[r²SCAN+SOC] NaCl-type scandium phosphide, holes in the valence band (remark: The undoped crystal's own electrons and holes change the coefficient by 10 μV/K or more up to 10²¹ per cm³ at 300 K, up to 10²¹ at 600 K and up to 10²¹ at 900 K, and the second set's often at heavier doping and lower temperature too. Those values, of which some even have their sign reversed, hang on the overlap, and on giving electrons and holes the same relaxation time. r2SCAN can close a real gap. HSE06 gives these bands no gap): Seebeck coefficient (1e+18 cm⁻³ doping, 600 K) = -8 μV K⁻¹, Seebeck coefficient (1e+19 cm⁻³ doping, 600 K) = -8 μV K⁻¹, Seebeck coefficient (1e+20 cm⁻³ doping, 600 K) = -7 μV K⁻¹, Seebeck coefficient (1e+21 cm⁻³ doping, 600 K) = 0 μV K⁻¹
[HSE06+SOC] Na2Ca(SO4)2 (sodium calcium sulfate) (C2/c, monoclinic), n-type conduction: Seebeck coefficient (1e+18 cm⁻³ doping, 600 K) = -502 μV K⁻¹, Seebeck coefficient (1e+19 cm⁻³ doping, 600 K) = -306 μV K⁻¹, Seebeck coefficient (1e+20 cm⁻³ doping, 600 K) = -130 μV K⁻¹
[r²SCAN+SOC] α-PbO2-type zinc fluoride, holes in the valence band: Seebeck coefficient (1e+18 cm⁻³ doping, 600 K) = 916 μV K⁻¹, Seebeck coefficient (1e+19 cm⁻³ doping, 600 K) = 717 μV K⁻¹, Seebeck coefficient (1e+20 cm⁻³ doping, 600 K) = 519 μV K⁻¹, Seebeck coefficient (1e+21 cm⁻³ doping, 600 K) = 321 μV K⁻¹
[HSE06+SOC] Ba2Ti6O11N2 (Cm, monoclinic), n-type conduction: Seebeck coefficient (1e+18 cm⁻³ doping, 600 K) = -725 μV K⁻¹, Seebeck coefficient (1e+19 cm⁻³ doping, 600 K) = -527 μV K⁻¹, Seebeck coefficient (1e+20 cm⁻³ doping, 600 K) = -330 μV K⁻¹, Seebeck coefficient (1e+21 cm⁻³ doping, 600 K) = -144 μV K⁻¹
[r²SCAN+SOC] ZrNiGe (Pnma, orthorhombic), holes in the valence band (remark: The undoped crystal's own electrons and holes change the coefficient by 10 μV/K or more up to 10²¹ per cm³ at 300 K, up to 10²¹ at 600 K and up to 10²¹ at 900 K, and the second set's often at heavier doping and lower temperature too. Those values, of which some even have their sign reversed, hang on the overlap, and on giving electrons and holes the same relaxation time. HSE06 gives these bands no gap): Seebeck coefficient (1e+18 cm⁻³ doping, 600 K) = -53 μV K⁻¹, Seebeck coefficient (1e+19 cm⁻³ doping, 600 K) = -53 μV K⁻¹, Seebeck coefficient (1e+20 cm⁻³ doping, 600 K) = -47 μV K⁻¹, Seebeck coefficient (1e+21 cm⁻³ doping, 600 K) = 13 μV K⁻¹
[r²SCAN+SOC] ScAuSi (P-6m2, hexagonal), n-type conduction (remark: The undoped crystal's own electrons and holes change the coefficient by 10 μV/K or more up to 10²¹ per cm³ at 300 K, up to 10²¹ at 600 K and up to 10²¹ at 900 K, and the second set's often at heavier doping and lower temperature too. Those values, of which some even have their sign reversed, hang on the overlap, and on giving electrons and holes the same relaxation time. r2SCAN can close a real gap. HSE06 gives these bands no gap): Seebeck coefficient (1e+18 cm⁻³ doping, 600 K) = 0 μV K⁻¹, Seebeck coefficient (1e+19 cm⁻³ doping, 600 K) = 0 μV K⁻¹, Seebeck coefficient (1e+20 cm⁻³ doping, 600 K) = -4 μV K⁻¹, Seebeck coefficient (1e+21 cm⁻³ doping, 600 K) = -29 μV K⁻¹
[HSE06+SOC] LaBiOSe2 (P4/nmm), holes: Seebeck coefficient (1e+18 cm⁻³ doping, 600 K) = 83 μV K⁻¹, Seebeck coefficient (1e+19 cm⁻³ doping, 600 K) = 340 μV K⁻¹, Seebeck coefficient (1e+20 cm⁻³ doping, 600 K) = 162 μV K⁻¹, Seebeck coefficient (1e+21 cm⁻³ doping, 600 K) = 86 μV K⁻¹
[r²SCAN+SOC] paraelectric tin thiohypodiphosphate, n-type conduction: Seebeck coefficient (1e+18 cm⁻³ doping, 600 K) = -586 μV K⁻¹, Seebeck coefficient (1e+19 cm⁻³ doping, 600 K) = -388 μV K⁻¹, Seebeck coefficient (1e+20 cm⁻³ doping, 600 K) = -194 μV K⁻¹, Seebeck coefficient (1e+21 cm⁻³ doping, 600 K) = -56 μV K⁻¹